Simulation summary

We ran r²SCAN on TaW2 (Fmmm) and found that its atomic volume is 16.5 Å^3/atom.
We ran GGA-PBE on TiCo6Ge6 (P6/mmm) and found that its maximum spin magnetic moment on a single atom is 0.000 μ_B.